Computed values

crystal	symmetry	system	theory	remark	result	experimental value
hexagonal ReB2	P63/mmc	(10-10) surface, 10.1 Å film	PET-OMat-S (machine-learned potential)	-	surface energy 3.13 J/m²	-
trilithium bismuthide	No. 194	v_Li^{0} defect (11-fold site), 24-atom cell	PBEsol+D3(BJ)	doubtful	calculated largest gap near EF 0.302 eV	undoped Li3Bi (Fm-3m): band gap = 0.7 eV (thermal gap)